DFT results

Task: estimate the r²SCAN+rVV10 result for HfPtS<sub>2</sub>Se<sub>2</sub> (No. 6).
Answer: lowest optical phonon at the zone centre (negative if imaginary) 68.42 cm⁻¹